DFT results

When HfZrN2 [P63/mmc] is calculated with r2SCAN, the Δa/a0 in percent at a ΔV/V0 of 1% is 0.33 and the percentage change in lattice constant c for a volume change of 1% is 0.34. We ran r2SCAN on CsNbP2O8 [C2/m, no. 12] and found that its Δa/a0 in percent at a ΔV/V0 of 1% is 0.35, its percent change in lattice parameter b per 1% change in volume is 0.03 and its percentage change in lattice constant c for a volume change of 1% is 0.59. We ran r²SCAN+rVV10 on TiBa4Sb4 [P42/nmc, no. 137] and found that its Δa/a0 in percent at a ΔV/V0 of 1% is 0.32 and its percentage change in lattice constant c for a volume change of 1% is 0.36. When ZrLa2S5 [Pnma, no. 62] is calculated with r2SCAN, the Δa/a0 in percent at a ΔV/V0 of 1% is 0.54, the percent change in lattice parameter b per 1% change in volume is 0.05 and the percentage change in lattice constant c for a volume change of 1% is 0.40.